At the SevenNet-l3i5+D3(BJ) (machine-learned potential) level, Pb2HgI6 (P3m1) shows a formation energy of -0.79 eV/atom. At the SCAN level, Ca<sub>2</sub>TiSnO<sub>6</sub> (P4mm, No. 99) (remark: doubtful: it includes the strain energy of another functional's geometry) shows a formation energy of -2.92 eV/atom. At the optB88-vdW level, Cd3HgZn2Te6 (P3m1) shows a formation energy of -0.32 eV/atom. At the PET-OMat-S (machine-learned potential) level, Ga3InN4 (P-43m) shows a formation energy of -0.34 eV/atom. As measured, Ga2Se3 (phase not stated) has a formation enthalpy of -406 kJ/mol (298 K, emf cell). According to r2SCAN, Ga2Se3 (P6122) (remark: doubtful: it includes the strain energy of another functional's geometry) has a formation energy of -0.67 eV/atom. According to SevenNet-l3i5 (machine-learned potential), FeCoPt<sub>6</sub> (P4mm, No. 99) has a formation energy of -0.08 eV/atom. At the PET-OMat-S (machine-learned potential) level, PdPtGeSi (Pm) shows a formation energy of -0.54 eV/atom. According to MACE-MPA-0 (machine-learned potential), CoNi3Sn4 (P2/m) has a formation energy of -0.18 eV/atom. At the MACE-MPA-0 (machine-learned potential) level, SrZrNi2Sb2 (R3m) shows a formation energy of -0.68 eV/atom. At the SCAN level, PtTe (P42/mmc) shows a formation energy of -0.40 eV/atom. According to PBE+U, TmGdNiP<sub>2</sub> (P6<sub>3</sub>mc, No. 186) has a formation energy of -1.35 eV/atom. According to PBE, In<sub>3</sub>As<sub>2</sub>Sb (Imm2, No. 44) (remark: doubtful: it includes the strain energy of another functional's geometry) has a formation energy of -0.18 eV/atom. According to PET-OMat-S (machine-learned potential), RuCoNi<sub>2</sub> (R-3m, No. 166) has a formation energy of 0.13 eV/atom. At the LDA level, In5SbAs4 (R3m) shows a formation energy of -0.18 eV/atom. At the PBE level, Ag<sub>2</sub>SeP (R-3m, No. 166) shows a formation energy of 0.21 eV/atom. At the PET-MAD-S 1.6+D3(BJ) (machine-learned potential) level, BiSb<sub>3</sub>SeTe<sub>5</sub> (Cm, No. 8) shows a formation energy of -0.22 eV/atom.